{"compound": "Tm2Cu2In", "space_group": "P4/mbm, #127", "method": "DFT (r2SCAN)", "nearest neighbours (Cu–Cu) [Å]": 2.53, "nearest neighbours (Tm–Cu) [Å]": 2.84, "nearest neighbours (Cu–In) [Å]": 2.94}
{"compound": "Cs3TlO3", "space_group": "C2/m", "method": "r²SCAN+rVV10", "nearest neighbours (Tl–O) [Å]": 2.13, "nearest neighbours (Cs–O) [Å]": 2.79}
{"compound": "LiSn2SeS3", "space_group": "R-3m, #166", "method": "DFT (r2SCAN)", "nearest neighbours (Li–S) [Å]": 2.40, "nearest neighbours (Sn–S) [Å]": 2.59, "nearest neighbours (Li–Se) [Å]": 2.73}
{"compound": "C15H13ClN2O3", "space_group": "P-1, #2", "method": "r²SCAN+rVV10", "nearest neighbours (H–O) [Å]": 0.98, "nearest neighbours (H–N) [Å]": 1.04, "nearest neighbours (C–H) [Å]": 1.08, "nearest neighbours (C–O) [Å]": 1.22, "nearest neighbours (C–N) [Å]": 1.32, "nearest neighbours (C–C) [Å]": 1.37}
{"compound": "YSc3P4", "space_group": "Cmmm, #65", "method": "DFT (r2SCAN)", "nearest neighbours (Sc–P) [Å]": 2.65, "nearest neighbours (Y–P) [Å]": 2.76}
{"compound": "TaFeGa", "space_group": "Imma, #74", "method": "DFT (r2SCAN)", "nearest neighbours (Fe–Fe) [Å]": 2.44, "nearest neighbours (Fe–Ga) [Å]": 2.47, "nearest neighbours (Ta–Ga) [Å]": 2.87}
{"compound": "cesium bismuth telluride", "space_group": "C2/m, #12", "method": "r²SCAN+rVV10", "nearest neighbours (Bi–Te) [Å]": 2.98, "nearest neighbours (Cs–Te) [Å]": 3.79}
{"compound": "Cs3YBi2S6", "space_group": "C2/m, #12", "method": "r²SCAN+rVV10", "nearest neighbours (Y–S) [Å]": 2.77, "nearest neighbours (Bi–S) [Å]": 2.85, "nearest neighbours (Cs–S) [Å]": 3.44}